First-principles data

TiFeIr6 (P-6m2) by DFT-LDA (remark: not the ground state) -> calculated bandgap 0.00 eV
Mo4Ru5Ag (C2/m) by HSE06 hybrid DFT -> calculated bandgap 0.00 eV
NiAs-type BaO, (11-20) biaxial strain, ε = -0.8% by HSE06 hybrid DFT -> calculated bandgap 3.83 eV; vs lab value: unstrained BaO (Fm-3m): band gap 4.2 eV (single crystal)
C9H11NS3 (P1) by HSE06+D3 -> calculated bandgap 3.88 eV
NiMoF6 (R-3), +2.4% [0001] uniaxial strain by evGW@r2SCAN -> calculated bandgap 4.40 eV
Mg4Au3In (P4/mmm) by GGA-PBEsol -> calculated bandgap 0.00 eV
Sr2Ag2CoO2Se2 (I4/mmm) by GGA-PBEsol -> calculated bandgap 0.00 eV
Mg3S2Te (P6_3mc) by GAM -> calculated bandgap 1.66 eV
Mn2Ge (P6_3/mmc), FM state by GGA-PBEsol -> calculated bandgap 0.00 eV
Fe5Si (P-62m), +1% biaxial strain in the (0001) plane, other dimensions held by OFR2 -> calculated bandgap 0.00 eV
Hf2ZrVMn2Si4 (Cm), +2.4% uniaxial strain along [010] by HISS+SOC -> calculated bandgap 0.00 eV
C14H14N4O6 (P-1), at 3 GPa by HSE06+D3(BJ) -> calculated bandgap 3.44 eV
MgPb3S2SeTe (I4mm), +0.8% [110] uniaxial strain by r2SCAN0 -> calculated bandgap 2.06 eV
UBC (Cmcm), (001) biaxial strain, ε = +2.4% by PBEsol+SOC -> calculated bandgap 0.00 eV
C6H3F3 (C2/c), at 1 GPa by HSE06+D3 -> calculated bandgap 5.55 eV
Al7N2P5 (I-4m2) by LAK -> calculated bandgap 1.72 eV
Ru2NiCu5 (C2/m), at 20 GPa by GGA-PBEsol -> calculated bandgap 0.00 eV
Sn2SeSO10 (C2), at 1.5 GPa by r2SCAN meta-GGA -> calculated bandgap 3.02 eV
Cr2TaMoC4 (Pmm2), +0.75% uniaxial strain along [010] by MS2 -> calculated bandgap 0.00 eV
BaLaNO (R3m) by r2SCAN+rVV10 -> calculated bandgap 1.18 eV
BaPbMo2O8 (I-4) by DD-RSH-CAM -> calculated bandgap 5.70 eV
B2AsBi (R3m), +1% [11-20] uniaxial strain by HSE06 hybrid DFT -> calculated bandgap 0.72 eV
C10H10Cl2HgN6O2 (P-1) by HSE06+D3 -> calculated bandgap 3.92 eV
C4H6I2N2Zn (Cmcm), at 8 GPa by DFT-LDA -> calculated bandgap 2.73 eV